Ni3 Pd1 Si2 Y4 (#8) | MS-B86bl (remark: doubtful: it includes the strain energy of another functional's geometry) | Y2Ni2Si–Y2Pd2Si mixing energy (Immm endmembers as reference) 3.250 meV atom⁻¹
Ni1 Pd3 Si2 Y4 (#8) | LDA (remark: doubtful: it includes the strain energy of another functional's geometry) | Y2Ni2Si–Y2Pd2Si mixing energy (Immm endmembers as reference) 3.552 meV atom⁻¹